Calculated properties

Task: estimate the r2SCAN result for Tb7RhBr12 in R-3.
Answer: lattice thermal conductivity along the most conductive direction at 300 K (BTE, r2SCAN) 0.58 W m-1 K-1

Q: What does optB86b-vdW give for ilmenite TiMgO3?
A: The D_calc is 3.87 g cm⁻³ and the energy above the lowest-energy combination of other phases is -27 meV per atom.
When it is measured, the density is 3.895 g/cm³ (geikielite).

Q: What does HSE06 give for PbRb2Cl6 in Fm-3m, cubic?
A: The calculated direct gap E_g^dir is 2.39 eV.

Task: estimate the r2SCAN result for In3Rh4Tb2 in Cmce, orthorhombic.
Answer: intrinsic resistivity at 300 K 69.7 μΩ cm

Task: estimate the r2SCAN+rVV10 result for the (001) surface of CuGa3As2Se2 in P-4m2.
Answer: γ_surf 0.48 J/m2

Task: estimate the r2SCAN result for Pd5InAs in P4/mmm.
Answer: magnetic moment 0.00 Bohr magnetons per atom

Task: estimate the HSE06 result for Ti3Mg4O10 in Pbca, orthorhombic.
Answer: ΔH_f -2.99 eV/atom

Q: What does r2SCAN's bands fitted to HSE06's (with spin-orbit coupling) give for kesterite ZnCu2GeS4 in I-4, tetragonal (temperature: 300, bands: hse06, carriers: electrons, doping: 19)?
A: The HSE06+SOC band gap of the bands used is 1.91 eV.

Task: estimate the r2SCAN result for AlPd4 in P2_13, cubic.
Answer: shear modulus G 45 GPa and E-modulus 124 GPa

Task: estimate the Boltzmann equation in r2SCAN result for ZnCdMg14O16 in I4/mmm, tetragonal.
Answer: r2SCAN Boltzmann-transport lattice thermal conductivity anisotropy (highest/lowest direction) at 300 K 1.00, smallest eigenvalue of the κ_L tensor at 300 K (r2SCAN-BTE) 16.03 W m-1 K-1, mean ratio of phonon line width to phonon frequency at 300 K (DFT-BTE, r2SCAN) 1.15 %, κ_l,avg (300 K, phonon BTE, r2SCAN) 16.05 W m-1 K-1 and mean phonon thermal conductivity κ_ph at 300 K and 20 nm grain size calculated with the r2SCAN functional 5.2 W m-1 K-1

Q: What does r2SCAN give for Ga5CuTi4 in P4/m, tetragonal?
A: The D_calc is 6.64 g cm⁻³, the energy above the lowest-energy combination of other phases is 25 meV per atom, the atomisation energy per atom is 4.13 eV/atom and the Fermi-level density of states is 0.59 per eV per atom.

Q: What does HSE06 give for SrCu2O2 in I41/amd?
A: The ε_inf is 4.71, the minimum optical phonon frequency at q = 0 is 68 cm⁻¹ and the highest Γ-point phonon frequency including LO–TO splitting is 651 cm⁻¹.

Q: What does r2SCAN+U give for FeNa2F5 in C2/c, monoclinic?
A: The shear modulus G is 18 GPa and the E-modulus is 47 GPa.

Task: estimate the r2SCAN result for Ga4GeSb2Te in I-42m, tetragonal.
Answer: B_0 53 GPa

Task: estimate the ensemble Monte Carlo (on r2SCAN's valleys corrected by HSE06) result for InScTe3 in R3m, rhombohedral (bands: hse06, direction: fastest, kelvin: 300, field: 100, length: 50).
Answer: peak electron drift velocity 0.523 10⁷ cm/s, field required for 90% of maximum electron velocity 62 kV/cm, drop in electron drift velocity from its peak to its value at twice the peak field 14 %, v_drift (electrons, F = 100 kV/cm) 0.52 10⁷ cm/s, ensemble-averaged electron energy at a field strength of 100 kV/cm 0.122 eV and average electron transit velocity for the first 50 nm traveled in a 100 kV/cm field 0.57 10⁷ cm/s

Task: estimate the r2SCAN, for the best-conducting or the mean polarisation result for Sc4O in Cmce, orthorhombic (remark: above a zero of ε1 at 0.49 eV that is too damped to count).
Answer: lowest plasmon energy (best-conducting or mean polarization) 13.02 eV